According to DFT (r2SCAN), CdZn₄S₅ (space group P3m1, No. 156) has a magnetic moment per atom of 0.00 μ_B/atom. According to Meep, on r2SCAN, Mn₃Fe₃Ga₂ (space group P-6m2, No. 187) has a polarization extinction ratio (PER) of the wire grid at 248 nm of 25.5 dB and a wire-grid transmittance T at λ = 248 nm of 44 %. At the Boltzmann equation in r2SCAN level, Zr₃GeO₈ (space group P-43m, No. 215) shows a ratio of coherence conductivity κc to total lattice thermal conductivity κL at 300 K (BTE with the r2SCAN functional) of 5.49 %, a κL anisotropy (max/min) at 300 K from the r²SCAN phonon BTE of 1.00, a r2SCAN phonon thermal conductivity κph in the direction of poorest heat conduction at 300 K of 7.63 W/(m K), an average frequency-normalised phonon linewidth at 300 K (Boltzmann transport, r2SCAN) of 1.66 % and an orientation-averaged phonon thermal conductivity at 300 K from r²SCAN Boltzmann transport calculations of 7.63 W/(m K). According to DFT (r2SCAN), Sc₃BO₆ (space group Pnma, No. 62) has a modulus of rigidity (G) of 86 GPa and an elastic modulus (E) of 223 GPa. At the DFT (r2SCAN) level, a (11-23)-oriented Li₂Ca₂Cu₁₅ surface (space group R-3m, No. 166) shows an E_surf of 1.30 J/m2. According to DFT (r2SCAN), Hf₄GaN₂ (space group Cmcm, No. 63) has an atomic volume of 14.9 Å^3/atom. At the DFT (r2SCAN) level, Y₃WO₇ (space group C222₁, No. 20) shows a modulus of rigidity (G) of 59 GPa and an elastic modulus (E) of 156 GPa. At the evGW0 level, Zn₂SnS₄ (space group I-42m, No. 121) shows a calculated band-gap energy of 3.38 eV. According to a photodiode's simulation (drift-diffusion, with HSE06's gap and AMSET on r2SCAN's bands), tetragonal LaSeF (wavelength: 193, thickness: 2000, diameter: 50, bias: 3, gap: HSE06, bands: semilocal) has a PD bandwidth of 1.48 GHz, a QE at 193 nm of 100 %, a product of 3 dB bandwidth and QE of 1.48 GHz and a J_sat of 111.2 A/cm². At the DFT (r2SCAN) level, Nb₂Rh₅ (space group Cmmm, No. 65) shows an E_form of -0.57 eV per atom. At the r2SCAN, for the best-conducting or the mean polarisation level, Ba₃Ru₂O₉ (space group R-3c, No. 167) shows an energy of the lowest-lying plasmon mode for the most conducting or the mean polarization of 1.07 eV. At the strained cells' stresses (r2SCAN+rVV10) level, MgCdTeSe (space group R3m, No. 160) shows a longitudinal modulus used as AMSET input of 64 GPa. At the DFT (r2SCAN) level, the (331) surface of Cd6GeO8 (space group Fm-3m) (remark: may be polar) shows an E_surf of 1.35 J/m2. According to hybrid DFT (HSE06), ScAlCO (space group P6₃mc, No. 186) has a magnetic moment per atom of 0.00 μ_B/atom. At the isotropic Eliashberg theory in r2SCAN level, LaRhGa₄Ge₂ (space group P4/mmm, No. 123) shows a superconducting Tc within the isotropic approximation to Eliashberg theory of 2.5 K. According to Boltzmann equation in r2SCAN, AgCuZnSiSe₄ (space group I-4, No. 82) has a ratio of coherence conductivity κc to total lattice thermal conductivity κL at 300 K (BTE with the r2SCAN functional) of 8.78 %, a κL anisotropy (max/min) at 300 K from the r²SCAN phonon BTE of 1.39, a smallest eigenvalue of the κL tensor at 300 K (r2SCAN-BTE) of 1.17 W/(m K), an average frequency-normalised phonon linewidth at 300 K (Boltzmann transport, r2SCAN) of 3.81 % and an orientation-averaged phonon thermal conductivity at 300 K from r²SCAN Boltzmann transport calculations of 1.48 W/(m K). According to hybrid DFT (HSE06), MnTaO₄ (space group P-1, No. 2) (remark: with a line 87% as strong at 472 cm⁻¹) has a strongest IR-active phonon frequency from the HSE06 hybrid functional of 539 cm^-1. According to r2SCANh, orthorhombic Pb₂Sb₂O₇ (space group Ima2, No. 46) has a calculated minimum direct band gap of 3.40 eV, a mass per unit volume of 8.31 g/cm^3 and a formation energy ΔEcp relative to the most competing phases of 5 meV/atom. According to Boltzmann equation in PET-MAD, on a structure that the potential relaxed and DFT didn't, La₂Sn₂O₇ pyrochlore (temperature: 300, grain: 20) has a mean phonon thermal conductivity κph at 300 K from the Peierls-Boltzmann equation with a learned interatomic potential of 6.02 W/(m K), a highest principal lattice thermal conductivity at 300 K from the Peierls–Boltzmann equation with a machine-learned force field of 6.02 W/(m K), a κL along the lowest-κ direction at 300 K (MLIP, BTE) of 6.02 W/(m K), a κL,max/κL,min at 300 K (MLIP, BTE) of 1.00, a mean phonon thermal conductivity κph at 300 K for isotopically pure material (Boltzmann transport, machine-learned force field) of 6.04 W/(m K) and a phonon ⟨Γ/ω⟩ at 300 K (MLIP, BTE) of 2.10 %. At the DFT (r2SCAN) level, a (170)-oriented ScNiAl₂ surface (space group Cmcm, No. 63) (no spin) shows a workfunction of 3.58 eV. According to derived from AMSET without the carriers' screening of phonons (r2SCAN's bands fitted to HSE06's, with spin-orbit coupling), and from the phonons' Boltzmann equation (r2SCAN), CuZn₂AlTe₄ (space group I-42m, No. 121) has a peak p-type ZT at 900 K with the lattice thermal conductivity scaled from 300 K of 0.48. According to r2SCAN+rVV10, SrPt₃O₆ (space group Cmmm, No. 65) has an atomic volume of 12.2 Å^3/atom. At the DFT (r2SCAN) level, a (311)-oriented Sc₆Mg₂N surface (space group Fm-3m, No. 225) shows a workfunction of 3.26 eV. According to DFT (r2SCAN), NbCrSi (space group P-62m, No. 189) has a largest atom-resolved magnetic moment of 2.36 μ_B, a Js of 0.58 T, an abs(P(EF)) of 28 % and an energy of the lowest non-ferromagnetic order relative to the ferromagnetic state of 44 meV per magnetic atom.